Calculated properties

crystal, symmetry, system, method, result, measured
MgSi, No. 11, Ne interstitial (Neᵢ), DFT-r2SCAN, binding energy of one added Ne atom -2.41 eV; volume that one added Ne atom takes up 20.2 Å³; change of the cell's net moment with one Ne atom added 0.00 μB, -
Y₇Mn₈SiTe₈O₄₈, No. 1, -, r2SCAN+U, bulk modulus 142 GPa, -
Y₄C₅(110) slab, No. 55, -, DFT-r2SCAN, work function 3.5 eV, -
MgSiO3 post-perovskite, Cmcm, -, DFT-r2SCAN, shear modulus 130 GPa; Young's modulus 326 GPa, MgSiO3 (Ca-poor pyroxene): shear modulus 76 GPa; MgSiO3 (phase not stated): Young's modulus 90 GPa (ceramic)
Sc₅Sb₃S, No. 193, -, DFT-r2SCAN, density 5.39 g/cm³; energy above competing phases 4 meV/atom; cohesive energy 4.69 eV/atom; states at Fermi level 0.62 per eV per atom, -
Sr₃Cd₄Sn₄, No. 71, -, DFT-r2SCAN, bulk modulus 45 GPa, -
Mg2Ge2As3P, C2, interstitial Fe, "the study of a defect (r2SCAN, against HSE06's band edges)", "defect's formation energy in mid-gap, under the growth that favours it 3.01 eV; interstitial's formation energy in mid-gap, from its element 1.99 eV", -
Ag4Zn3Al2, P-1, -, r2SCAN+rVV10, magnetic moment 0.0 μB per atom, -